DFT results

According to r²SCAN shifted to the HSE06 gap with spin–orbit coupling, Cl2 F12 Pb7 [P-6] has a direct absorption edge (α = 1 μm⁻¹) of 5.00 eV, a calculated offset of the absorption onset above the band gap of 0.06 eV, a direct absorption edge (α = 10 μm⁻¹) of 5.26 eV, a direct-transition absorption coefficient α(589 nm) of 0.00 per μm and an ideal solar cell efficiency for a 0.5 μm thick absorber with direct absorption only of 0.0 %.